{"formula": "NaAuBaTeSe", "sg": "P2", "case": "-0.8% uniaxial strain along [010]", "xc": "r²SCAN", "first-shell Na bond distance (max.) [Å]": 3.346, "mean transverse normal strain [%]": 0.322}